Simulation summary

crystal  symmetry  system  functional  remark  result
Zn$_{3}$S$_{2}$Se  P3m1  +1.5% biaxial strain parallel to (0001)  PET-OMAD-S+D3(BJ) (machine-learned potential)  -  average κ$_{L}$ at 300 K 17.62 W/m·K; in-plane (⊥ c) lattice thermal conductivity at 300 K 18.62 W/m·K; lattice thermal conductivity κ$_{L}$ along c at 300 K 15.60 W/m·K; directionally averaged lattice thermal conductivity at 300 K without isotope scattering 18.58 W/m·K
Cd$_{2}$SiSeS$_{3}$  P1  cell parameters taken from Hg$_{2}$SiSeS$_{3}$  DFT-PBEsol  -  lowest q = 0 optical phonon frequency ν$_{opt}$ (minus sign if imaginary) 60.08 cm-1
Ga$_{3}$AlAsSb$_{3}$  Pmm2  -  DFT-HSE06  -  calculated bandgap 0.85 eV
LaPd2Ga  R-3m  -  HISS  -  calculated bandgap 0.00 eV
In2Ga2PSb3  R3m  -  DFT-PBEsol  -  V/N 29.2 Å³/atom
ZrSe$_{2}$I$_{2}$  C2/m  +2% equibiaxial strain in (001), other strain components zero  rVV10  -  lowest q = 0 optical phonon frequency ν$_{opt}$ (minus sign if imaginary) 39.85 cm-1
Ra$_{2}$YMoO$_{6}$  Fm$\bar{3}$m  +1.5% biaxial strain parallel to (001)  DFT (LDA)  -  density of states within about 0.2 eV of the Fermi energy 0.371 states/eV per atom
Mg$_{4}$HgZnO$_{6}$  P$\bar{3}$m1  -  SevenNet-0+D3(BJ) (machine-learned potential)  without LO-TO splitting  highest phonon wavenumber at q = 0 (without LO–TO splitting) 607 cm-1